Calculated properties

Ca2ZrSe4 (space group Pbam, orthorhombic) was studied in r2SCAN+rVV10, where its vibrational free energy (50 K) equals 26 meV/atom, its vibrational free energy (100 K) equals 21 meV/atom, its vibrational free energy (200 K) equals 0.0 meV/atom, its vibrational free energy (298 K) equals -34 meV/atom, its vibrational free energy (600 K) equals -179 meV/atom and its vibrational free energy (1000 K) equals -431 meV/atom.
Within r2SCAN, SrBOF3 (space group P2_1/c, monoclinic) is found to have a vibrational free energy (50 K) of 80 meV/atom, a vibrational free energy (100 K) of 78 meV/atom, a vibrational free energy (200 K) of 67 meV/atom, a vibrational free energy (298 K) of 50 meV/atom, a vibrational free energy (600 K) of -37 meV/atom and a vibrational free energy (1000 K) of -205 meV/atom.
Ag2SiSe3 (space group P21/c) was studied in r2SCAN, where its vibrational free energy (50 K) equals 27 meV/atom, its vibrational free energy (100 K) equals 19 meV/atom, its vibrational free energy (200 K) equals -8 meV/atom, its vibrational free energy (298 K) equals -46 meV/atom, its vibrational free energy (600 K) equals -205 meV/atom and its vibrational free energy (1000 K) equals -476 meV/atom.
CdC4N2H4Cl2 (space group C2/m, monoclinic) was studied in r2SCAN+rVV10, where its vibrational free energy (50 K) equals 171 meV/atom, its vibrational free energy (100 K) equals 169 meV/atom, its vibrational free energy (200 K) equals 160 meV/atom, its vibrational free energy (298 K) equals 145 meV/atom, its vibrational free energy (600 K) equals 78 meV/atom and its vibrational free energy (1000 K) equals -52 meV/atom.
Sr2CuSi2O7 (space group P-421m) was studied in r2SCAN, where its vibrational free energy (50 K) equals 75 meV/atom, its vibrational free energy (100 K) equals 73 meV/atom, its vibrational free energy (200 K) equals 62 meV/atom, its vibrational free energy (298 K) equals 44 meV/atom, its vibrational free energy (600 K) equals -46 meV/atom and its vibrational free energy (1000 K) equals -219 meV/atom.
EuIrGe2 (space group Cmcm, orthorhombic) was studied in r2SCAN, where its vibrational free energy (50 K) equals 23 meV/atom, its vibrational free energy (100 K) equals 17 meV/atom, its vibrational free energy (200 K) equals -8 meV/atom, its vibrational free energy (298 K) equals -44 meV/atom, its vibrational free energy (600 K) equals -199 meV/atom and its vibrational free energy (1000 K) equals -465 meV/atom.
Within r2SCAN, YCu3S3 (space group R-3, rhombohedral) is found to have a vibrational free energy (50 K) of 32 meV/atom, a vibrational free energy (100 K) of 28 meV/atom, a vibrational free energy (200 K) of 8 meV/atom, a vibrational free energy (298 K) of -22 meV/atom, a vibrational free energy (600 K) of -157 meV/atom and a vibrational free energy (1000 K) of -395 meV/atom.
Within r2SCAN, TaN (space group I4_1md, tetragonal) is found to have a vibrational free energy (50 K) of 70 meV/atom, a vibrational free energy (100 K) of 69 meV/atom, a vibrational free energy (200 K) of 62 meV/atom, a vibrational free energy (298 K) of 48 meV/atom, a vibrational free energy (600 K) of -31 meV/atom and a vibrational free energy (1000 K) of -191 meV/atom.
MgAsS3 (space group C2/m) was studied in r2SCAN+rVV10, where its vibrational free energy (50 K) equals 43 meV/atom, its vibrational free energy (100 K) equals 41 meV/atom, its vibrational free energy (200 K) equals 27 meV/atom, its vibrational free energy (298 K) equals 3 meV/atom, its vibrational free energy (600 K) equals -109 meV/atom and its vibrational free energy (1000 K) equals -317 meV/atom.
Within r2SCAN, marcasite-type NiSb2 is found to have a vibrational free energy (50 K) of 27 meV/atom, a vibrational free energy (100 K) of 23 meV/atom, a vibrational free energy (200 K) of 2 meV/atom, a vibrational free energy (298 K) of -30 meV/atom, a vibrational free energy (600 K) of -171 meV/atom and a vibrational free energy (1000 K) of -419 meV/atom.
Within r2SCAN, PtSi2 (space group Pnnm, orthorhombic) is found to have a vibrational free energy (50 K) of 44 meV/atom, a vibrational free energy (100 K) of 42 meV/atom, a vibrational free energy (200 K) of 28 meV/atom, a vibrational free energy (298 K) of 5 meV/atom, a vibrational free energy (600 K) of -106 meV/atom and a vibrational free energy (1000 K) of -312 meV/atom.
MnF2 (space group Pbcn, orthorhombic) was studied in r2SCAN+U, where its vibrational free energy (50 K) equals 45 meV/atom, its vibrational free energy (100 K) equals 43 meV/atom, its vibrational free energy (200 K) equals 30 meV/atom, its vibrational free energy (298 K) equals 7 meV/atom, its vibrational free energy (600 K) equals -102 meV/atom and its vibrational free energy (1000 K) equals -305 meV/atom.
La2(CN2)NCl (space group Cmmm) was studied in r2SCAN, where its vibrational free energy (50 K) equals 74 meV/atom, its vibrational free energy (100 K) equals 71 meV/atom, its vibrational free energy (200 K) equals 58 meV/atom, its vibrational free energy (298 K) equals 37 meV/atom, its vibrational free energy (600 K) equals -64 meV/atom and its vibrational free energy (1000 K) equals -252 meV/atom.
BeS (space group R3m, rhombohedral) was studied in r2SCAN, where its vibrational free energy (50 K) equals 75 meV/atom, its vibrational free energy (100 K) equals 75 meV/atom, its vibrational free energy (200 K) equals 69 meV/atom, its vibrational free energy (298 K) equals 57 meV/atom, its vibrational free energy (600 K) equals -14 meV/atom and its vibrational free energy (1000 K) equals -164 meV/atom.
Sr3CuFe2O8 (space group Pmm2, orthorhombic) was studied in r2SCAN+U, where its vibrational free energy (50 K) equals 52 meV/atom, its vibrational free energy (100 K) equals 51 meV/atom, its vibrational free energy (200 K) equals 39 meV/atom, its vibrational free energy (298 K) equals 20 meV/atom, its vibrational free energy (600 K) equals -80 meV/atom and its vibrational free energy (1000 K) equals -269 meV/atom.
β-SnB4O7 was studied in r2SCAN, where its vibrational free energy (50 K) equals 118 meV/atom, its vibrational free energy (100 K) equals 117 meV/atom, its vibrational free energy (200 K) equals 112 meV/atom, its vibrational free energy (298 K) equals 104 meV/atom, its vibrational free energy (600 K) equals 51 meV/atom and its vibrational free energy (1000 K) equals -66 meV/atom.
Y3C (space group Immm, orthorhombic) was studied in r2SCAN+rVV10, where its vibrational free energy (50 K) equals 34 meV/atom, its vibrational free energy (100 K) equals 31 meV/atom, its vibrational free energy (200 K) equals 12 meV/atom, its vibrational free energy (298 K) equals -17 meV/atom, its vibrational free energy (600 K) equals -147 meV/atom and its vibrational free energy (1000 K) equals -379 meV/atom.
NaGe2N3 (space group Cmc2_1, orthorhombic) was studied in r2SCAN, where its vibrational free energy (50 K) equals 78 meV/atom, its vibrational free energy (100 K) equals 77 meV/atom, its vibrational free energy (200 K) equals 69 meV/atom, its vibrational free energy (298 K) equals 55 meV/atom, its vibrational free energy (600 K) equals -22 meV/atom and its vibrational free energy (1000 K) equals -177 meV/atom.
Within r2SCAN, YbBi2O4Cl (space group P4/mmm, tetragonal) is found to have a vibrational free energy (50 K) of 48 meV/atom, a vibrational free energy (100 K) of 45 meV/atom, a vibrational free energy (200 K) of 30 meV/atom, a vibrational free energy (298 K) of 6 meV/atom, a vibrational free energy (600 K) of -107 meV/atom and a vibrational free energy (1000 K) of -314 meV/atom.
Within r2SCAN+U+rVV10, Co(BF4)2 (space group C2/c, monoclinic) is found to have a vibrational free energy (50 K) of 84 meV/atom, a vibrational free energy (100 K) of 81 meV/atom, a vibrational free energy (200 K) of 71 meV/atom, a vibrational free energy (298 K) of 53 meV/atom, a vibrational free energy (600 K) of -33 meV/atom and a vibrational free energy (1000 K) of -199 meV/atom.
Within r2SCAN, LaY3O6 (space group Ia-3, cubic) is found to have a vibrational free energy (50 K) of 56 meV/atom, a vibrational free energy (100 K) of 54 meV/atom, a vibrational free energy (200 K) of 44 meV/atom, a vibrational free energy (298 K) of 26 meV/atom, a vibrational free energy (600 K) of -68 meV/atom and a vibrational free energy (1000 K) of -250 meV/atom.
Within r2SCAN+U, NiSnF6 (space group R-3) is found to have a vibrational free energy (50 K) of 54 meV/atom, a vibrational free energy (100 K) of 52 meV/atom, a vibrational free energy (200 K) of 41 meV/atom, a vibrational free energy (298 K) of 21 meV/atom, a vibrational free energy (600 K) of -79 meV/atom and a vibrational free energy (1000 K) of -268 meV/atom.
CuIn4AlSe8 (space group P-42m, tetragonal) was studied in r2SCAN+rVV10, where its vibrational free energy (50 K) equals 26 meV/atom, its vibrational free energy (100 K) equals 21 meV/atom, its vibrational free energy (200 K) equals -4 meV/atom, its vibrational free energy (298 K) equals -39 meV/atom, its vibrational free energy (600 K) equals -190 meV/atom and its vibrational free energy (1000 K) equals -449 meV/atom.
Within r2SCAN+U, Mg5VO6 (space group C2/m, monoclinic) is found to have a vibrational free energy (50 K) of 73 meV/atom, a vibrational free energy (100 K) of 72 meV/atom, a vibrational free energy (200 K) of 68 meV/atom, a vibrational free energy (298 K) of 57 meV/atom, a vibrational free energy (600 K) of -12 meV/atom and a vibrational free energy (1000 K) of -159 meV/atom.